Relaxed structures from a DFT study of Fe on Si's site at the C core of the basal 90° Shockley partial in SiC (P63mc)

They can include metastable forms and reference structures, such as a clean host or a free molecule. Learned potentials proposed many of the starting structures, and made any amorphous part.

The defect in the dipole's cell (C448FeSi447, net moment 4 μB), relaxed in r2SCAN:
896
Lattice="19.5527 -20.1928 -1.5565 17.7566 20.1928 1.5522 0 0 12.3107" pbc="T T T"
Si 8.942 -2.384 -0.167
C 8.884 -5.507 -0.061
C 17.584 -17.964 -0.016
Si 19.376 -17.343 -0.012
C 19.459 -15.449 -0.012
Si 15.942 -14.794 -0.012
Si 21.249 -14.826 -0.014
C 15.972 -12.903 -0.012
C 21.287 -12.922 -0.014
Si 14.207 -12.273 -0.012
Si 19.515 -12.288 -0.013
Si 24.856 -12.311 -0.02
C 14.204 -10.399 -0.013
C 19.521 -10.396 -0.012
C 24.866 -10.398 -0.014
Si 12.428 -9.788 -0.015
Si 17.743 -9.764 -0.011
Si 23.084 -9.756 -0.012
Si 28.434 -9.758 -0.015
C 12.408 -7.913 -0.02
C 17.718 -7.871 -0.011
C 23.075 -7.845 -0.009
C 28.442 -7.829 -0.008
Si 8.88 -7.357 -0.035
Si 14.167 -7.278 -0.013
Si 19.488 -7.24 -0.009
Si 24.857 -7.198 -0.008
Si 30.234 -7.203 -0.016
C 14.122 -5.4 -0.01
C 19.432 -5.35 -0.008
C 24.827 -5.286 -0.003
C 30.26 -5.286 -0.021
Si 10.634 -4.881 -0.018
Si 5.402 -4.829 -0.019
Si 15.868 -4.744 -0.007
Si 21.198 -4.706 -0.008
Si 32.081 -4.687 -0.012
Si 26.617 -4.617 0.031
C 5.482 -2.95 -0.014
C 10.634 -3.042 -0.004
C 15.762 -2.853 0
C 21.081 -2.811 -0.011
C 32.163 -2.782 -0.018
Si 3.789 -2.246 0.007
Si 13.975 -2.248 0.003
Si 19.261 -2.197 -0.005
Si 24.639 -2.116 0.012
Si 30.375 -2.106 -0.03
C 13.763 -0.36 0.024
C 19.051 -0.312 -0.002
C 36.015 -0.303 -0.008
C 26.562 -2.683 0.092
C 4.066 -0.354 0.063
Si 5.964 0.223 0.109
Si 11.969 0.25 0.075
Si 27.17 0.537 0.371
Si 9.409 0.225 1.255
C 8.061 -3.037 1.373
Si 25.078 0.533 1.404
C 8.98 2.106 1.436
C 20.237 -17.981 1.529
C 22.125 -15.469 1.527
C 16.81 -15.432 1.526
Si 23.926 -14.855 1.519
Si 18.589 -14.809 1.526
C 13.328 -12.881 1.527
C 18.626 -12.912 1.526
C 23.957 -12.942 1.521
Si 16.859 -12.28 1.526
Si 22.182 -12.297 1.525
C 11.549 -10.41 1.525
C 16.86 -10.396 1.526
C 22.192 -10.395 1.527
C 27.541 -10.406 1.524
Si 9.772 -9.809 1.523
Si 15.084 -9.774 1.526
Si 20.409 -9.762 1.528
Si 25.761 -9.754 1.525
C 9.763 -7.944 1.511
C 15.06 -7.89 1.525
C 20.39 -7.862 1.529
C 25.761 -7.831 1.53
Si 11.526 -7.322 1.525
Si 16.821 -7.254 1.528
Si 22.166 -7.226 1.53
Si 27.548 -7.186 1.535
C 6.253 -5.467 1.517
C 11.503 -5.459 1.528
C 16.767 -5.369 1.531
C 22.116 -5.331 1.532
C 27.555 -5.266 1.547
Si 8.023 -4.885 1.46
Si 13.236 -4.782 1.53
Si 18.522 -4.725 1.532
Si 23.89 -4.676 1.534
Si 29.384 -4.654 1.532
C 2.886 -2.876 1.538
C 13.159 -2.891 1.543
C 18.406 -2.832 1.534
C 23.772 -2.782 1.536
C 29.454 -2.757 1.532
Si 6.363 -2.368 1.526
Si 11.389 -2.302 1.532
Si 16.603 -2.214 1.541
Si 21.935 -2.175 1.533
Si 33.118 -2.172 1.525
C 1.35 -0.319 1.546
C 21.69 -0.293 1.531
C 33.363 -0.279 1.499
Si 19.891 0.328 1.541
Si 35.164 0.337 1.521
Si 29.928 0.396 1.523
C 3.364 2.19 1.545
C 19.725 2.22 1.543
Si 5.197 2.788 1.535
Si 10.762 2.77 1.525
Si 16.157 2.824 1.548
Si 21.47 2.863 1.541
Si 31.861 2.895 1.542
C 5.258 4.692 1.532
C 10.695 4.67 1.536
C 16.071 4.715 1.545
C 21.398 4.747 1.546
C 31.924 4.781 1.542
Si 7.063 5.31 1.51
Si 12.476 5.324 1.542
Si 17.841 5.356 1.544
Si 28.428 5.458 1.547
C 7.081 7.233 1.529
C 12.448 7.234 1.542
C 17.8 7.251 1.544
C 23.119 7.28 1.547
C 28.427 7.322 1.542
Si 10.658 7.861 1.54
Si 16.016 7.873 1.544
Si 21.342 7.884 1.544
Si 26.652 7.914 1.548
C 10.66 9.778 1.543
C 16.008 9.767 1.545
C 21.328 9.761 1.542
C 26.644 9.774 1.538
Si 14.231 10.406 1.545
Si 19.557 10.393 1.543
Si 24.867 10.379 1.539
C 24.864 12.245 1.534
C 14.251 12.312 1.547
C 19.569 12.282 1.543
Si 16.04 12.931 1.546
Si 21.344 12.891 1.541
C 16.095 14.825 1.548
C 21.384 14.771 1.541
Si 17.891 15.448 1.547
Si 16.257 17.995 1.55
Si 27.66 -2.092 1.608
C 11.162 -0.41 1.61
C 16.384 -0.329 1.557
Si 3.16 0.299 1.56
Si 14.563 0.29 1.582
C 14.386 2.183 1.554
C 30.086 2.289 1.557
C 24.912 2.385 1.552
Si 26.664 2.99 1.602
C 26.667 4.845 1.573
Si 23.148 5.401 1.551
C 18.005 17.345 1.552
C 28.157 -0.239 1.737
C 6.748 -0.533 1.754
C 8.271 -0.533 2.483
Si 8.802 -2.36 2.911
Si 8.88 -7.344 3.045
C 8.875 -5.483 3.021
Si 24.68 -2.12 3.045
C 24.408 -0.238 3.002
C 30.822 -0.247 3.014
Si 22.552 0.358 3.05
Si 7.946 2.727 2.978
C 7.958 4.647 3.031
C 17.58 -17.964 3.064
Si 19.373 -17.342 3.067
C 19.457 -15.449 3.065
Si 15.953 -14.781 3.066
Si 21.247 -14.825 3.065
C 15.979 -12.896 3.066
C 21.285 -12.922 3.064
Si 14.21 -12.276 3.067
Si 19.514 -12.288 3.065
Si 24.857 -12.313 3.059
C 14.207 -10.402 3.066
C 19.521 -10.396 3.067
C 24.867 -10.4 3.064
Si 12.432 -9.793 3.063
Si 17.742 -9.766 3.066
Si 23.085 -9.757 3.066
Si 28.433 -9.758 3.066
C 12.415 -7.924 3.058
C 17.717 -7.873 3.067
C 23.075 -7.845 3.068
C 28.442 -7.828 3.075
Si 14.17 -7.281 3.063
Si 19.487 -7.241 3.068
Si 24.858 -7.199 3.069
Si 30.234 -7.203 3.076
C 14.128 -5.404 3.064
C 19.431 -5.351 3.071
C 24.83 -5.289 3.07
C 30.262 -5.286 3.084
Si 5.404 -4.826 3.063
Si 10.613 -4.83 3.05
Si 15.87 -4.744 3.071
Si 21.196 -4.708 3.07
Si 32.087 -4.695 3.074
Si 26.62 -4.62 3.076
C 5.489 -2.948 3.07
C 10.569 -2.935 3.059
C 15.765 -2.851 3.079
C 21.075 -2.816 3.071
C 32.183 -2.8 3.077
C 26.57 -2.687 3.079
Si 3.78 -2.252 3.077
Si 13.976 -2.244 3.087
Si 19.258 -2.199 3.074
Si 30.413 -2.11 3.069
C 3.973 -0.354 3.104
C 13.703 -0.361 3.144
C 19.041 -0.315 3.073
C 36.003 -0.302 3.071
Si 5.766 0.237 3.137
Si 0.506 0.32 3.088
Si 17.242 0.312 3.086
Si 32.566 0.362 3.05
C 6.075 2.128 3.064
C 11.67 2.127 3.094
C 17.071 2.205 3.084
C 22.355 2.245 3.082
C 32.714 2.256 3.075
C 27.529 2.377 3.148
Si 2.495 2.828 3.088
Si 13.458 2.789 3.094
Si 18.826 2.843 3.08
Si 24.072 2.927 3.101
Si 34.49 2.871 3.075
Si 29.279 2.999 3.092
C 13.382 4.687 3.083
C 18.743 4.73 3.082
C 24.032 4.799 3.101
C 29.302 4.851 3.082
Si 9.763 5.285 3.069
Si 15.161 5.339 3.084
Si 20.502 5.372 3.083
Si 25.784 5.443 3.107
Si 31.073 5.437 3.081
C 9.761 7.214 3.077
C 15.125 7.242 3.083
C 20.464 7.26 3.083
C 25.771 7.309 3.09
Si 7.98 7.866 3.071
Si 13.336 7.865 3.083
Si 18.685 7.877 3.082
Si 23.994 7.9 3.085
Si 29.312 7.919 3.081
C 13.333 9.771 3.084
C 18.672 9.763 3.082
C 23.983 9.766 3.079
Si 11.554 10.423 3.083
Si 16.899 10.4 3.083
Si 22.21 10.385 3.08
C 11.569 12.347 3.085
C 16.918 12.297 3.084
C 22.214 12.264 3.079
Si 18.698 12.916 3.083
Si 23.988 12.859 3.074
Si 13.366 12.954 3.084
C 18.751 14.805 3.085
C 13.411 14.854 3.085
Si 20.536 15.422 3.082
Si 15.221 15.468 3.086
C 15.328 17.367 3.086
Si 18.911 17.977 3.091
Si 11.832 0.227 3.198
Si 27.877 0.564 3.444
Si 8.331 0.215 4.293
C 8.051 -3.011 4.497
Si 29.972 0.541 4.472
C 8.797 2.083 4.505
C 20.237 -17.98 4.606
C 22.125 -15.467 4.603
C 16.808 -15.434 4.605
Si 23.926 -14.854 4.598
Si 18.588 -14.81 4.606
C 13.324 -12.888 4.606
C 18.625 -12.913 4.605
C 23.957 -12.941 4.598
Si 16.859 -12.28 4.606
Si 22.182 -12.297 4.602
C 11.55 -10.41 4.603
C 16.86 -10.396 4.606
C 22.192 -10.396 4.604
C 27.54 -10.408 4.601
Si 9.773 -9.81 4.598
Si 15.084 -9.773 4.605
Si 20.41 -9.761 4.605
Si 25.761 -9.754 4.604
C 9.764 -7.947 4.584
C 15.059 -7.888 4.604
C 20.391 -7.86 4.607
C 25.76 -7.83 4.608
Si 11.526 -7.321 4.589
Si 16.821 -7.254 4.607
Si 22.168 -7.223 4.607
Si 27.543 -7.177 4.614
C 6.254 -5.47 4.594
C 11.503 -5.456 4.582
C 16.767 -5.369 4.61
C 22.122 -5.325 4.609
C 27.533 -5.242 4.626
Si 8.016 -4.872 4.557
Si 13.244 -4.796 4.604
Si 18.522 -4.726 4.61
Si 23.901 -4.669 4.607
Si 29.338 -4.603 4.609
C 2.885 -2.871 4.615
C 13.177 -2.915 4.614
C 18.406 -2.833 4.614
C 23.806 -2.766 4.599
C 29.336 -2.629 4.605
Si 11.411 -2.362 4.627
Si 6.369 -2.306 4.604
Si 16.607 -2.215 4.619
Si 21.946 -2.173 4.603
Si 33.128 -2.173 4.607
C 1.358 -0.319 4.636
C 16.403 -0.329 4.627
C 21.69 -0.294 4.581
C 33.363 -0.281 4.605
Si 14.596 0.29 4.645
Si 19.889 0.327 4.603
Si 35.163 0.338 4.615
Si 25.118 0.386 4.6
C 3.372 2.185 4.631
C 14.401 2.184 4.627
C 19.721 2.219 4.618
C 24.959 2.284 4.633
C 30.144 2.391 4.621
Si 10.685 2.689 4.604
Si 5.206 2.78 4.625
Si 16.164 2.827 4.623
Si 21.463 2.863 4.618
Si 31.895 2.937 4.616
C 10.658 4.624 4.614
C 5.261 4.685 4.614
C 16.075 4.716 4.622
C 21.395 4.749 4.622
C 26.665 4.832 4.649
C 31.944 4.81 4.618
Si 7.067 5.297 4.591
Si 12.456 5.3 4.619
Si 17.843 5.357 4.621
Si 23.142 5.414 4.627
Si 28.428 5.447 4.631
C 7.083 7.224 4.606
C 12.438 7.22 4.62
C 17.801 7.251 4.621
C 23.115 7.287 4.624
C 28.428 7.315 4.623
Si 10.655 7.859 4.617
Si 16.016 7.872 4.621
Si 21.34 7.887 4.622
Si 26.652 7.912 4.626
C 10.659 9.777 4.62
C 16.008 9.767 4.621
C 21.327 9.763 4.62
C 26.644 9.772 4.616
Si 14.231 10.407 4.622
Si 19.557 10.394 4.621
Si 24.868 10.379 4.617
C 24.866 12.249 4.611
C 14.251 12.314 4.623
C 19.569 12.283 4.621
Si 16.04 12.931 4.623
Si 21.344 12.892 4.619
C 16.094 14.825 4.624
C 21.385 14.773 4.619
Si 17.89 15.45 4.624
C 18.002 17.348 4.629
Si 16.252 17.995 4.627
Si 27.378 -2.064 4.674
C 6.587 -0.409 4.678
Si 3.175 0.294 4.659
Si 26.67 2.972 4.675
C 11.028 -0.531 4.833
C 26.893 -0.232 4.798
C 9.49 -0.553 5.493
Si 8.967 -2.382 5.969
C 17.584 -17.965 6.14
Si 19.376 -17.343 6.145
C 19.46 -15.45 6.144
Si 15.942 -14.794 6.143
Si 21.249 -14.826 6.144
C 15.972 -12.904 6.143
C 21.287 -12.923 6.142
Si 14.207 -12.274 6.143
Si 19.515 -12.288 6.143
Si 24.857 -12.312 6.137
C 14.205 -10.4 6.143
C 19.521 -10.396 6.144
C 24.867 -10.399 6.142
Si 12.429 -9.789 6.141
Si 17.743 -9.764 6.144
Si 23.085 -9.757 6.143
Si 28.434 -9.758 6.141
C 12.409 -7.914 6.137
C 17.718 -7.871 6.145
C 23.075 -7.845 6.146
C 28.442 -7.829 6.147
Si 8.881 -7.356 6.119
Si 14.168 -7.28 6.144
Si 19.488 -7.24 6.146
Si 24.857 -7.198 6.147
Si 30.234 -7.203 6.139
C 8.886 -5.507 6.092
C 14.125 -5.402 6.148
C 19.432 -5.35 6.148
C 30.26 -5.286 6.134
Si 10.639 -4.885 6.136
Si 5.401 -4.824 6.128
Si 15.869 -4.746 6.15
Si 21.198 -4.706 6.147
Si 32.081 -4.687 6.143
C 10.645 -3.053 6.146
C 5.476 -2.942 6.123
C 21.081 -2.811 6.145
C 32.163 -2.782 6.138
Si 30.375 -2.106 6.126
C 24.232 -0.262 6.104
C 36.014 -0.304 6.148
C 30.644 -0.215 6.078
Si 22.488 0.349 6.13
Si 32.499 0.372 6.123
C 11.692 2.125 6.146
Si 7.954 2.725 6.091
C 7.961 4.647 6.128
Si 9.762 5.286 6.148
Si 7.98 7.864 6.149
C 24.827 -5.286 6.153
Si 26.617 -4.617 6.187
C 15.767 -2.854 6.158
C 26.562 -2.683 6.247
Si 13.982 -2.251 6.161
Si 3.781 -2.245 6.158
Si 19.261 -2.198 6.151
Si 24.639 -2.116 6.168
C 4.043 -0.352 6.215
C 13.779 -0.363 6.187
C 19.052 -0.313 6.155
Si 11.986 0.232 6.229
Si 0.503 0.321 6.165
Si 17.239 0.312 6.169
C 6.101 2.133 6.179
C 17.069 2.205 6.165
C 22.346 2.244 6.153
C 32.702 2.258 6.154
C 27.517 2.353 6.227
Si 2.493 2.83 6.166
Si 13.468 2.799 6.156
Si 18.826 2.84 6.16
Si 24.067 2.932 6.155
Si 29.271 2.947 6.175
Si 34.486 2.868 6.156
C 13.385 4.692 6.158
C 18.743 4.728 6.16
C 24.029 4.801 6.159
C 29.296 4.82 6.168
Si 15.163 5.341 6.158
Si 20.503 5.371 6.161
Si 25.784 5.441 6.181
Si 31.066 5.426 6.159
C 9.762 7.214 6.154
C 15.126 7.243 6.159
C 20.464 7.259 6.161
C 25.77 7.307 6.167
Si 13.337 7.864 6.157
Si 18.685 7.877 6.16
Si 23.994 7.899 6.163
Si 29.312 7.92 6.159
C 13.335 9.769 6.159
C 18.672 9.763 6.16
C 23.983 9.765 6.157
Si 11.556 10.418 6.159
Si 16.899 10.4 6.16
Si 22.21 10.385 6.158
C 11.574 12.335 6.163
C 16.917 12.298 6.161
C 22.215 12.264 6.156
Si 18.698 12.916 6.16
Si 23.989 12.858 6.151
Si 13.369 12.951 6.164
C 18.75 14.806 6.162
C 13.417 14.85 6.166
Si 20.535 15.425 6.16
Si 15.224 15.467 6.165
C 15.335 17.365 6.167
Si 18.909 17.978 6.171
Si 5.911 0.233 6.258
Si 27.17 0.537 6.526
Si 9.393 0.212 7.325
C 8.058 -3.034 7.512
Si 8.023 -4.884 7.611
Si 25.079 0.533 7.56
C 8.978 2.103 7.561
C 20.238 -17.982 7.687
C 22.126 -15.469 7.684
C 16.81 -15.431 7.681
Si 23.928 -14.857 7.678
Si 18.588 -14.808 7.681
C 13.328 -12.881 7.683
C 18.625 -12.912 7.681
C 23.958 -12.943 7.678
Si 16.858 -12.28 7.681
Si 22.182 -12.298 7.681
C 11.549 -10.41 7.681
C 16.86 -10.396 7.682
C 22.192 -10.396 7.682
C 27.541 -10.406 7.679
Si 9.772 -9.809 7.678
Si 15.084 -9.774 7.682
Si 20.409 -9.762 7.683
Si 25.761 -9.754 7.681
C 9.763 -7.944 7.666
C 15.06 -7.89 7.682
C 20.39 -7.862 7.685
C 25.761 -7.831 7.685
Si 11.526 -7.323 7.681
Si 16.821 -7.254 7.685
Si 22.166 -7.226 7.685
Si 27.548 -7.186 7.69
C 6.252 -5.466 7.666
C 11.502 -5.46 7.685
C 16.767 -5.369 7.688
C 22.116 -5.331 7.687
C 27.556 -5.266 7.702
Si 13.235 -4.782 7.685
Si 18.522 -4.725 7.688
Si 23.89 -4.676 7.689
Si 29.384 -4.654 7.688
C 2.885 -2.876 7.693
C 13.156 -2.891 7.698
C 18.406 -2.832 7.691
C 23.772 -2.782 7.691
C 29.454 -2.757 7.688
Si 6.351 -2.379 7.663
Si 11.383 -2.305 7.681
Si 16.603 -2.214 7.699
Si 21.935 -2.175 7.689
Si 33.118 -2.172 7.681
C 11.136 -0.415 7.75
C 1.348 -0.319 7.704
C 16.385 -0.329 7.717
C 21.69 -0.293 7.687
C 33.363 -0.279 7.655
Si 3.158 0.297 7.721
Si 14.563 0.29 7.742
Si 19.891 0.328 7.697
Si 35.165 0.337 7.678
Si 29.928 0.396 7.679
C 3.364 2.189 7.706
C 14.385 2.183 7.708
C 19.725 2.22 7.699
C 30.086 2.289 7.713
C 24.912 2.385 7.707
Si 5.197 2.786 7.703
Si 10.757 2.766 7.673
Si 16.156 2.824 7.703
Si 21.47 2.863 7.696
Si 31.861 2.895 7.698
C 5.258 4.69 7.693
C 10.694 4.667 7.689
C 16.071 4.715 7.699
C 21.398 4.747 7.701
C 26.667 4.845 7.728
C 31.924 4.781 7.697
Si 7.064 5.304 7.67
Si 12.474 5.322 7.697
Si 17.841 5.356 7.699
Si 23.148 5.401 7.706
Si 28.428 5.458 7.703
C 7.082 7.229 7.685
C 12.447 7.233 7.698
C 17.8 7.251 7.698
C 23.119 7.279 7.702
C 28.427 7.322 7.697
Si 10.658 7.859 7.694
Si 16.016 7.872 7.698
Si 21.342 7.884 7.699
Si 26.652 7.913 7.703
C 10.66 9.777 7.698
C 16.008 9.766 7.699
C 21.328 9.761 7.697
C 26.644 9.774 7.693
Si 14.231 10.406 7.699
Si 19.557 10.393 7.698
Si 24.867 10.378 7.694
C 24.865 12.245 7.688
C 14.251 12.312 7.701
C 19.569 12.283 7.698
Si 16.04 12.931 7.701
Si 21.344 12.892 7.696
C 16.095 14.825 7.703
C 21.383 14.773 7.695
Si 17.89 15.448 7.703
C 18.003 17.345 7.708
Si 16.256 17.995 7.705
Si 27.66 -2.092 7.763
Si 26.664 2.99 7.757
C 6.706 -0.543 7.856
C 28.157 -0.239 7.893
C 8.191 -0.531 8.503
Si 8.781 -2.346 9.058
Si 7.979 2.697 9.141
C 17.579 -17.964 9.219
Si 19.372 -17.342 9.222
C 19.457 -15.448 9.221
Si 15.953 -14.781 9.221
Si 21.247 -14.825 9.22
C 15.979 -12.896 9.221
C 21.285 -12.922 9.219
Si 14.21 -12.275 9.223
Si 19.513 -12.288 9.221
Si 24.859 -12.314 9.214
C 14.206 -10.402 9.221
C 19.521 -10.396 9.222
C 24.868 -10.4 9.219
Si 12.431 -9.793 9.219
Si 17.742 -9.766 9.222
Si 23.085 -9.757 9.221
Si 28.434 -9.757 9.221
C 12.415 -7.923 9.215
C 17.717 -7.872 9.223
C 23.076 -7.846 9.223
C 28.442 -7.828 9.23
Si 8.879 -7.344 9.199
Si 14.169 -7.279 9.219
Si 19.487 -7.241 9.224
Si 24.858 -7.199 9.224
Si 30.234 -7.203 9.231
C 8.873 -5.484 9.174
C 14.125 -5.401 9.221
C 19.431 -5.351 9.227
C 24.83 -5.289 9.225
C 30.262 -5.286 9.239
Si 5.403 -4.834 9.214
Si 10.607 -4.827 9.203
Si 15.867 -4.743 9.227
Si 21.196 -4.708 9.226
Si 32.087 -4.695 9.229
Si 26.62 -4.62 9.231
C 5.488 -2.963 9.217
C 10.554 -2.927 9.208
C 15.759 -2.849 9.235
C 21.075 -2.816 9.227
C 32.183 -2.8 9.233
C 26.57 -2.687 9.234
Si 3.783 -2.255 9.232
Si 13.966 -2.241 9.242
Si 19.258 -2.198 9.231
Si 24.68 -2.12 9.2
Si 30.413 -2.11 9.224
C 19.042 -0.314 9.23
C 36.004 -0.302 9.229
C 24.408 -0.238 9.157
C 30.822 -0.247 9.169
Si 0.508 0.32 9.247
Si 17.242 0.313 9.243
Si 22.552 0.359 9.205
Si 32.566 0.362 9.206
C 6.095 2.112 9.226
C 11.669 2.136 9.246
C 17.071 2.206 9.239
C 22.355 2.245 9.237
C 32.714 2.256 9.23
Si 2.497 2.826 9.247
Si 13.459 2.791 9.247
Si 18.826 2.844 9.236
Si 34.489 2.871 9.23
Si 29.279 2.999 9.248
C 7.967 4.639 9.186
C 13.384 4.69 9.238
C 18.743 4.73 9.237
C 29.302 4.851 9.237
Si 9.768 5.288 9.225
Si 15.162 5.34 9.238
Si 20.502 5.372 9.238
Si 31.073 5.437 9.236
C 9.762 7.216 9.232
C 15.126 7.243 9.238
C 20.464 7.26 9.238
C 25.771 7.309 9.246
Si 7.981 7.865 9.227
Si 13.338 7.869 9.237
Si 18.685 7.877 9.237
Si 23.994 7.9 9.241
Si 29.312 7.919 9.237
C 13.334 9.774 9.238
C 18.672 9.763 9.237
C 23.983 9.766 9.234
Si 11.555 10.424 9.237
Si 16.899 10.4 9.238
Si 22.21 10.385 9.235
C 11.569 12.347 9.24
C 16.917 12.297 9.239
C 22.214 12.264 9.234
Si 18.698 12.916 9.238
Si 23.988 12.86 9.226
Si 13.366 12.954 9.239
C 18.751 14.805 9.24
C 13.411 14.854 9.24
Si 20.536 15.422 9.237
Si 15.221 15.468 9.241
C 15.328 17.367 9.242
Si 18.91 17.977 9.248
C 3.983 -0.357 9.262
C 13.681 -0.359 9.299
Si 5.797 0.215 9.287
Si 11.799 0.24 9.339
C 27.529 2.377 9.304
Si 24.072 2.928 9.257
C 24.032 4.799 9.256
Si 25.784 5.443 9.262
Si 27.877 0.564 9.599
Fe 8.394 0.219 10.399
Si 29.972 0.541 10.627
Si 23.927 -14.855 10.75
C 9.763 -7.946 10.739
Si 11.523 -7.318 10.745
C 11.497 -5.451 10.738
Si 8.018 -4.876 10.711
C 8.053 -3.013 10.655
C 21.691 -0.293 10.736
C 8.89 2.16 10.683
Si 7.075 5.29 10.746
C 20.237 -17.98 10.759
C 22.126 -15.467 10.757
C 16.808 -15.433 10.76
Si 18.588 -14.81 10.761
C 13.324 -12.888 10.761
C 18.625 -12.913 10.76
C 23.957 -12.941 10.752
Si 16.859 -12.28 10.761
Si 22.182 -12.297 10.757
C 11.55 -10.409 10.758
C 16.86 -10.396 10.761
C 22.192 -10.396 10.76
C 27.54 -10.407 10.756
Si 9.773 -9.809 10.753
Si 15.084 -9.772 10.76
Si 20.41 -9.761 10.761
Si 25.761 -9.753 10.759
C 15.059 -7.887 10.759
C 20.392 -7.86 10.762
C 25.76 -7.829 10.763
Si 16.821 -7.254 10.762
Si 22.169 -7.223 10.763
Si 27.543 -7.177 10.769
C 6.254 -5.47 10.751
C 16.766 -5.368 10.765
C 22.123 -5.325 10.764
C 27.533 -5.242 10.781
Si 13.237 -4.79 10.759
Si 18.521 -4.725 10.766
Si 23.901 -4.669 10.762
Si 29.338 -4.603 10.764
C 2.89 -2.873 10.773
C 13.159 -2.905 10.769
C 18.404 -2.832 10.769
C 23.806 -2.766 10.755
C 29.336 -2.629 10.76
Si 11.384 -2.354 10.78
Si 6.356 -2.34 10.761
Si 16.603 -2.214 10.773
Si 21.946 -2.173 10.759
Si 33.129 -2.173 10.763
Si 27.378 -2.064 10.829
C 6.584 -0.486 10.831
C 1.366 -0.32 10.793
C 16.396 -0.328 10.78
C 33.363 -0.281 10.761
Si 3.19 0.292 10.816
Si 14.585 0.293 10.797
Si 19.889 0.328 10.758
Si 35.162 0.338 10.77
Si 25.118 0.386 10.756
C 3.38 2.183 10.787
C 14.399 2.187 10.782
C 19.72 2.22 10.773
C 24.959 2.284 10.788
C 30.144 2.391 10.776
Si 10.711 2.733 10.763
Si 5.221 2.769 10.78
Si 16.163 2.828 10.778
Si 21.463 2.864 10.773
Si 31.895 2.938 10.772
Si 26.67 2.972 10.831
C 5.267 4.679 10.77
C 10.682 4.656 10.77
C 16.075 4.717 10.777
C 21.395 4.749 10.777
C 26.665 4.832 10.804
C 31.943 4.81 10.773
Si 12.467 5.317 10.774
Si 17.843 5.357 10.776
Si 23.142 5.414 10.783
Si 28.428 5.447 10.786
C 7.085 7.221 10.761
C 12.445 7.231 10.775
C 17.802 7.252 10.776
C 23.115 7.287 10.779
C 28.427 7.315 10.778
Si 10.658 7.862 10.772
Si 16.017 7.873 10.776
Si 21.34 7.887 10.777
Si 26.652 7.912 10.781
C 10.66 9.779 10.775
C 16.008 9.768 10.776
C 21.327 9.763 10.775
C 26.644 9.772 10.771
Si 14.231 10.409 10.777
Si 19.556 10.393 10.776
Si 24.868 10.38 10.772
C 24.865 12.25 10.765
C 14.251 12.315 10.778
C 19.568 12.282 10.776
Si 16.04 12.932 10.778
Si 21.343 12.89 10.774
C 16.094 14.826 10.779
C 21.383 14.769 10.774
Si 17.89 15.45 10.78
C 18.003 17.348 10.785
Si 16.254 17.995 10.783
C 10.959 -0.517 11.001
C 26.893 -0.232 10.954
C 9.472 -0.534 11.783
C 30.644 -0.215 12.234
Si 7.987 2.722 12.249
C 24.232 -0.262 12.259
Si 0.504 0.321 12.318
Si 17.237 0.313 12.321
Si 22.488 0.349 12.285
Si 32.499 0.372 12.278
C 6.126 2.125 12.33
C 11.698 2.141 12.305
C 17.069 2.206 12.32
C 22.346 2.245 12.308
C 32.702 2.258 12.309
Si 2.494 2.83 12.318
Si 13.473 2.805 12.314
Si 18.826 2.841 12.316
Si 24.067 2.932 12.31
Si 29.27 2.947 12.33
Si 34.485 2.869 12.311
C 7.97 4.651 12.288
C 13.39 4.698 12.314
C 18.743 4.729 12.316
C 24.029 4.801 12.314
C 29.296 4.82 12.323
Si 9.77 5.295 12.303
Si 15.166 5.344 12.315
Si 20.503 5.371 12.317
Si 25.784 5.441 12.336
Si 31.066 5.426 12.314
C 9.764 7.22 12.31
C 15.128 7.245 12.315
C 20.464 7.259 12.316
C 25.77 7.308 12.322
Si 7.981 7.866 12.303
Si 13.34 7.868 12.313
Si 18.685 7.877 12.316
Si 23.994 7.9 12.318
Si 29.312 7.92 12.314
C 13.336 9.772 12.315
C 18.672 9.763 12.315
C 23.983 9.766 12.312
Si 11.557 10.419 12.315
Si 16.899 10.4 12.316
Si 22.21 10.385 12.313
C 11.574 12.336 12.319
C 16.917 12.298 12.317
C 22.215 12.264 12.312
Si 18.698 12.916 12.316
Si 23.989 12.858 12.307
Si 13.369 12.951 12.319
C 18.751 14.806 12.317
C 13.417 14.85 12.322
Si 20.537 15.423 12.316
Si 15.224 15.467 12.32
C 15.335 17.365 12.323
Si 18.914 17.978 12.327
C 27.517 2.353 12.382
